Calculated properties

CaNb₂O₄ (Pbcm)
functional: hybrid DFT (HSE06)
static εr: 11.8

thulium borate (P-62c)
functional: PBE0
static εr: 8.8

KCaCdAlS₄ (Pc)
functional: DFT (r2SCAN)
static εr: 8.8

BeGaAsTe (Pmn2₁)
functional: r2SCAN+rVV10
static εr: 10.8

Cu₂Ge₃O₈ (C2/m)
functional: r2SCAN+U, with HSE06's ε∞
static εr: 10.5

NaBeB₃O₆ (Pna2₁)
functional: DFT (r2SCAN)
static εr: 5.1

MoO(OH) (R3m)
functional: r2SCAN+U, with HSE06's ε∞
static εr: 8.7

Li4WO5 (I4)
functional: r2SCAN+U
static εr: 18.4

LaGdCuTiO6 (P1)
functional: r2SCAN+U, with HSE06's ε∞
static εr: 62.1

CsLu₄Ga₃Sn₂O₁₅ (P3)
functional: r2SCANh
static εr: 9.8

HfWO₅ (P-1)
functional: r2SCANh
static εr: 26.0

CuCo₄InSe₈ (F-43m)
functional: DFT (r2SCAN)
static εr: 17.6